compound; space group; method; result
Mg₁₄ZrCu; P6̄m2; r²SCAN; "Vzz(Zr) 2.12 ×10²¹ V/m²; zirconium electric field gradient (EFG) asymmetry parameter 0.00; absolute value of eQV_zz/h at the zirconium nucleus 9.01 MHz; position of the highest-frequency peak in the zirconium NQR spectrum 2.70 MHz; Vzz(Cu) 0.93 ×10²¹ V/m²; copper electric field gradient (EFG) asymmetry parameter 0.00"
Mn₅O₈; C2/m; r2SCAN+U; calculated band gap 1.4 eV
alpha-CeIr₂Si₂; -; r²SCAN; "CIE L* 76; a* (CIELAB colour) -1; CIELAB b* (+ yellow, − blue) 5; C* 5"
LaMgGeH; P4/nmm; r²SCAN; "ħω_p 0.54 eV; root mean square (RMS) electron velocity on the Fermi surface 3.00 ×10⁵ m/s; interconnect figure of merit ρλ 548 ×10⁻¹⁶ Ω m²"